First-principles data

Crystal	Symmetry	System	Theory	Remark	Result
tetragonal Tl2SeCl2Br4	#87	neutral bromine antisite on the chlorine site, supercell of 36 atoms	WC	-	calculated width of the largest electronic gap close to EF 1.228 eV; calculated HOMO-LUMO gap 1.228 eV
Co2Hf3Si4	C2/m	-	r²SCAN	-	mean density of states in a window of roughly ±0.4 eV centred on EF 0.524 states/eV per atom
trigonal RbScGeCl6	#149	neutral chlorine vacancy, supercell of 27 atoms	HSE06	doubtful	calculated width of the largest electronic gap close to EF 1.959 eV
rhombohedral TiSnPtS6	#146	-	r2SCAN+rVV10	-	harmonic mean of the directional hole effective masses 1.025 m_e